Sc2Pd3In2 intermetallic [No. 166]; PBEsol; lowest Γ-point phonon frequency excluding acoustic modes (imaginary reported as negative) 65.41 1/cm; phonon-limited basal-plane resistivity at room temperature 36.03 μΩ·cm; c-axis resistivity due to electron-phonon scattering at room temperature 16.24 μΩ·cm; λ 0.225; electronic mean free path at room temperature 11.14 nm
manganese palladium platinum oxide (MnPd2PtO6) [No. 65], biaxially strained by -0.75% in the (001) plane; LDA+U; density of states within about 0.2 eV of the Fermi energy 0.350 states/eV per atom; DOS spin polarization near EF -0.79 %; highest spin magnetic moment among all atomic sites 4.460 Bohr magnetons